{"formula": "monoclinic ordered Zr0.5Ti0.5O2", "sg": "#12", "xc": "PBEsol", "E_form [eV atom⁻¹]": -3.3, "experimental value": "ZrTiO4 (Pbcn): formation enthalpy -2024.1 kJ/mol (298 K)"}
{"formula": "monoclinic Cu2WS2Se2", "sg": "#3", "xc": "PBE+D3(BJ)", "remark": "without LO-TO splitting", "highest optical phonon frequency at Γ [cm^-1]": 438}
{"formula": "Na2CdPb", "sg": "F-43m", "case": "(110) surface, 5.3 Å film", "xc": "r²SCAN", "E_vac − EF [eV]": 2.7}
{"formula": "monoclinic ordered Ta0.6Nb0.4C", "sg": "#8", "xc": "PBEsol", "density of states N(E) averaged over approximately EF ± 0.4 eV [states/eV per atom]": 0.741}
{"formula": "tetragonal CaBGeP", "sg": "#129", "case": "(100) facet, 4.0 Å thick film", "xc": "LDA", "remark": "doubtful", "density of states N(E) averaged over approximately EF ± 0.2 eV [states/eV per atom]": 0.258}
{"formula": "Cu", "sg": "Fm-3m", "case": "(311) surface, 10.7 Å film", "xc": "r²SCAN", "surface energy per unit area [J m-2]": 1.8, "experimental value": "Cu (Fm-3m): mean surface energy 1.65 J/m²"}
{"formula": "monoclinic AlIn3GaP3As2", "sg": "#6", "xc": "MS2", "remark": "doubtful: it includes the strain energy of another functional's geometry", "mixing enthalpy with respect to R3m In4GaP3As2 and R3m Al4GaP3As2 [meV/atom]": 7.454}
{"formula": "Sb4Se3Te3", "sg": "Cm", "case": "sheet, 3 layers", "xc": "LDA", "remark": "doubtful", "ionization potential [eV]": 4.8}